## Cu1 Hf1 Pd1 (space group P4/mmm)
r²SCAN+SOC results
density of states N(E) averaged over approximately EF ± 0.2 eV: 0.410 states/eV per atom

## CsCl-type LaTl (space group Pm-3m), (110) face, 5.5 Å thick film
GGA-PBEsol results
density of states N(E) averaged over approximately EF ± 0.2 eV: 0.969 states/eV per atom